DFT results

compound & symmetry & method & remark & result \\
\hline
Cu6NbO8 & I422, tetragonal & HSE06 & - & calculated Eg (direct) 0.89 eV \\
BaDyCuTe3 & Cmcm, orthorhombic & HSE06 & 4f levels left out & calculated Eg (direct) 1.44 eV; calculated band gap with SOC 0.90 eV; calculated lowest direct energy gap with spin–orbit effects 1.27 eV \\